Calculated properties

PBE+D3(BJ) run on MnBi2Te4 (space group R-3m), neutral Te vacancy (next to 3 Bi), 28-atom cell, from the pure elements finished: formation energy = 1.52 eV